First-principles data

1. ScCu2GeSi (P4/mmm): r2SCAN crystallographic density D$_{x}$ 6.02 g/cc, energy above the convex hull of competing phases 28 meV atom⁻¹, energy of cohesion 4.54 eV per atom, N(E$_{F}$) 0.21 per eV per atom
2. triclinic scandium niobate (No. 2): r2SCAN crystallographic density D$_{x}$ 3.78 g/cc, energy above the convex hull of competing phases 106 meV atom⁻¹, energy of cohesion 6.89 eV per atom
3. trigonal germanium(IV) sulfate (No. 147): r2SCAN+D4 crystallographic density D$_{x}$ 3.44 g/cc, energy above the convex hull of competing phases -77 meV atom⁻¹ [experiment: Ge(SO4)2 (phase not stated): density = 3.92 g/cm³]
4. double perovskite Ba2CoWO6: r2SCAN+U crystallographic density D$_{x}$ 7.59 g/cc, energy above the convex hull of competing phases -44 meV atom⁻¹
5. Sr2PdO3 (Immm): r2SCAN crystallographic density D$_{x}$ 6.05 g/cc, energy above the convex hull of competing phases -39 meV atom⁻¹, energy of cohesion 4.98 eV per atom [experiment: density = 6.06 g/cm³ (X-ray density, X-ray powder diffraction)]
6. CaZnSi (P-6m2): r2SCAN crystallographic density D$_{x}$ 3.46 g/cc, energy above the convex hull of competing phases 41 meV atom⁻¹, energy of cohesion 3.23 eV per atom, N(E$_{F}$) 0.36 per eV per atom
7. CuGaI4 (I-4): r2SCAN crystallographic density D$_{x}$ 4.69 g/cc, energy above the convex hull of competing phases -28 meV atom⁻¹, energy of cohesion 2.44 eV per atom
8. BaLa2Al2Si2 (Immm): r2SCAN crystallographic density D$_{x}$ 4.50 g/cc, energy above the convex hull of competing phases 87 meV atom⁻¹, energy of cohesion 4.34 eV per atom, N(E$_{F}$) 0.58 per eV per atom
9. Nb3Rh2In2 (I4/mmm): r2SCAN+rVV10 crystallographic density D$_{x}$ 9.57 g/cc, energy of cohesion 5.53 eV per atom, N(E$_{F}$) 0.67 per eV per atom
10. hexagonal InGaO$_{3}$ (No. 194): vdW-DF-cx crystallographic density D$_{x}$ 6.64 g/cc, energy above the convex hull of competing phases -4 meV atom⁻¹
11. rhombohedral ZnGa$_{7}$Te$_{8}$ (No. 160): r2SCAN crystallographic density D$_{x}$ 5.30 g/cc, energy of cohesion 2.88 eV per atom, N(E$_{F}$) 0.195 per eV per atom
12. tetragonal KNiGe (No. 129): r2SCAN+rVV10 crystallographic density D$_{x}$ 4.19 g/cc, energy above the convex hull of competing phases 82 meV atom⁻¹, energy of cohesion 3.46 eV per atom, N(E$_{F}$) 0.34 per eV per atom